Al7BN8 (Cm), Si_{N} center, ordered alloy, substitution at a 2a site surrounded by 1 boron and 3 aluminum atoms, on average 1.83 Å away by r²SCAN → r_min(Si–B), charge state q = 0 1.93 angstrom, off-center displacement of Si (charge state 0) 0.07 angstrom, r_min(Si–B), charge state q = -1 1.94 angstrom, off-center displacement of Si (charge state -1) 0.03 angstrom
amorphous In-Ga-Zn oxide (In:Ga:Zn = 1:3:2), O atom (of those within 4 Å) whose 1s level changes most at interstitial H (charge -1) by LAK ΔSCF on r2SCAN geometries (remark: not checked against measurements; a learned potential made the glass; without the cell's charged background, about 0.2 eV higher per unit of positive charge; some sites aren't minima in HSE06; some sites include a lasting rearrangement of the glass; most sites probably have a lower form) → O 1s ⟨ΔEb⟩ over 31 sites (zero at the mean O binding energy of the film without defects) -0.33 eV, minimum ΔEB(O 1s) over 31 sites, referenced to the mean for O in the defect-free film -1.10 eV, O 1s core-level binding energy shift relative to the O average in the defect-free film (maximum over 31 sites) 0.32 eV, chemical shift of the O 1s binding energy with respect to its average in the defect-free film, averaged over the 8 O atoms bound to 2 Ga and 1 Zn 0.02 eV, chemical shift of the O 1s binding energy with respect to its average in the defect-free film, averaged over the 3 O atoms bound to 2 Ga and 2 Zn -0.08 eV, O 1s BE shift vs. the defect-free film's O mean (average of the 3 sites with 1 In, 2 Ga, and 1 Zn nearest neighbors) -0.01 eV
In-Ga-Zn oxide (amorphous, 4:1:1 metal atomic ratio), Zn atom (bonded to 4 O; 2.87 Å from the defect) at an O vacancy (charge +2; the missing O was bonded to 2 In and 1 Zn; nearest metals In at 2.3 Å, Zn at 2.4 Å, In at 2.6 Å, Zn at 2.9 Å and In at 3.1 Å) by LAK on r2SCAN geometries (remark: such values missed their lab check; a learned potential made the glass) → ⁶⁷Zn quadrupole coupling C_Q (eQV_zz/h) 11.0 MHz
In-Ga-Zn oxide (amorphous, 10:1:1 metal atomic ratio), In atom (bonded to 6 O; 2.69 Å from the defect) at an O vacancy (charge +2; the missing O was bonded to 4 In; nearest metals In at 2.2 Å, In at 2.4 Å, In at 2.7 Å, In at 2.8 Å and In at 3.5 Å) by r²SCAN (remark: not checked against measurements; a learned potential made the glass; without the cell's charged background, about 0.2 eV higher per unit of positive charge; with the core hole its sign may differ) → initial-state In 1s core-level binding energy shift relative to the In average in the defect-free film -0.11 eV, initial-state In 1s core-level binding energy shift relative to the same atom in the defect-free structure 0.33 eV
reaction Rh(CH2CHCH2)(CO)2* → Rh(CH2CHCH2)(CO)* + CO* on the Al/Rh termination of RhAl(110) precovered by C2H5 at 4.0 per nm², periodic surface cell of 1.01 square nanometres by harmonic transition-state theory on RPBE//rev-vdW-DF2 (remark: the layer rearranges into a higher form than its reference, and a lower one may exist; may be too fast, as any rise to the separated fragments isn't counted; the reactant is unbound in this method, so this means little) → log₁₀ of the forward rate constant kf (s⁻¹) at 200 °C 11.6, log₁₀ of the forward rate constant kf (s⁻¹) at 300 °C 11.8, log₁₀ of the forward rate constant kf (s⁻¹) at 400 °C 12.0
4H-SiC(0001), with one OH on each top Si atom, reaction O-H* + TiCl4 → O-TiCl3* + HCl (first ligand exchange), 0.98 nm² cell by HSE06-D3(BJ)//r2SCAN+rVV10 with a ωB97M-V cluster correction (remark: not checked against measurements; on the hexagonally stacked one of this polytype's two terraces) → ΔE_ads of the pre-reaction complex (negative when bound) -0.51 eV, reaction energy from separated reactants to separated products -0.55 eV, relative energy of the adsorbed product state before desorption (separated reactants = 0) -0.88 eV, volatile by-product desorption energy 0.33 eV
a single Ga adatom on Au(100) by transition-state theory on RPBE with r2SCAN+rVV10's prefactor (remark: the same calculation in r2SCAN+rVV10 missed its lab check on barriers) → jump rate per path along the easiest diffusion direction at 25 °C 460000 s⁻¹, jump rate per path along the easiest diffusion direction at 100 °C 1.1e+07 s⁻¹, jump rate per path along the easiest diffusion direction at 250 °C 4.5e+08 s⁻¹, jump rate per path along the easiest diffusion direction at 400 °C 3.5e+09 s⁻¹
B3-type AlN with cation-site occupancies of 25% Mg and 25% Ge, no applied stress, one SQS realization with cell contents Al24Mg12Ge12N48 by r2SCAN+rVV10 → average Bader charge of Al 2.49 e, average Bader charge of Ge 2.03 e, average Bader charge of Mg 1.69 e, average Bader charge of N -2.17 e
aqueous In-O scission with H2O2 as the etching species (no O-O cleavage, InF2(H2O)-OIn(OH)2(H2O) cluster for In2O3), 3 added explicit waters, c(etchant) = 1 mol/L, via initial addition of the new group to the metal by ωB97M-V/SMD//B3LYP-D4 (remark: this method missed its lab check; a structure keeps a stray imaginary mode; the metal has fewer neighbors than in many solids, so may react far more easily than its film; the metal may hold too few waters; ωB97M-V's barriers on metals are below measured ones; forms with a further bridge, which can be much lower, were left out) → Gibbs free energy barrier at 25 °C (largest rise from the reactants or any preceding minimum) 46.1 kJ/mol, log10(k_Eyring/s⁻¹) per bond at 25 °C with 1 mol/L etchant 4.7
wurtzite AlN (P63mc), Mn on Al's site, charge +1, spin 3/2, about Cs symmetry, nucleus: Al with 4 N at 1.87 to 1.89 Å, 3.16 Å from the atom with the most spin, mean of 2 alike by r2SCAN on HSE06 geometries → ²⁷Al nuclear quadrupole coupling constant (NQCC) -2.44 MHz, spin density integrated over the atom's Voronoi cell 0.014 electrons
α-alumina (R-3c, no. 167), bismuth substituting for aluminum, charge +1, spin 1/2, about C3 symmetry, nucleus: Al with 6 O at 1.82 to 2.00 Å, 3.43 Å from the atom with the most spin, mean of 3 alike by HSE06 (remark: the isotropic part lacks core polarization) → smallest-magnitude principal component of A(²⁷Al) -3.17 MHz, aluminum-27 A-tensor principal value ranked second by magnitude -4.40 MHz, ²⁷Al principal hyperfine constant Aii (largest in magnitude) -4.74 MHz
hydroxylated monoclinic HfO2(-111), with 2.3 terminal OH and 2.3 bridging OH per nm², band of the symmetric C-F stretch of CF bonded to C and two F (mixed with the skeletal bend at C bonded to C and two O; C-C stretch of C bonded to C and two O; one mode per cell) at the reacting site after the step OH* + CF3COOH → O2CCF3* + H2O, 1.3 nm² cell by r2SCAN+rVV10 (remark: the product may have lower forms) → average interatomic distance in the bonds that stretch 1.340 angstrom, Cartesian force constant of the bonded pair projected onto the bond axis 24.9 eV/Å², participation of the named motion in the band 31 %
interfacial diffusion of Cu along the Ti-terminated Ir(111)–TiN(111) coincidence boundary, 16:13 surface unit cells, twist angle 13.9°, in-plane strain in TiN of 0.8% and 0.8% by RPBE (remark: the same calculation in r2SCAN missed its lab check; an idealized interface; metastable, as the host can rebuild around the defect) → Cu–V pair migration energy along [-101] (Ir sites) 2.35 eV, Cu–V pair migration energy along [1-21] (Ir sites) 2.35 eV
amorphous indium-gallium oxide (3:1 In:Ga), O atom (bonded to 2 In and 1 Ga at 1.90 to 2.14 Å), quenched sample no. 8, free of defects by r²SCAN (remark: such values missed their lab check; a learned potential made the glass) → ¹⁷O QCC (C_Q) 4.35 MHz, EFG asymmetry parameter η 0.31
CHf (Fm-3m), chlorine trapped by the hafnium vacancy, Cl surrounded by 5 Hf and 5 C, with matrix C pushed off the regular sites by r²SCAN (remark: rough, from a coarse k-mesh) → defect relaxation volume 9.0 Å3
hydroxylated monoclinic ZrO2(001), with 7.5 bridging OH per nm², N atom (in C9H24N3Zr; bonded to 2 C and Zr; one of 2 alike) of the adsorbed product of the step O-H* + Zr(NEtMe)4 → O-Zr(NEtMe)3* + HNEtMe, coverage 0.93 per nm² by PBEsol ΔSCF on r2SCAN+rVV10 geometries (remark: not checked against measurements; the product may have lower forms) → N 1s core-level shift with respect to N bound to 2 C and Zr in gaseous Zr(NEtMe)4 -0.38 eV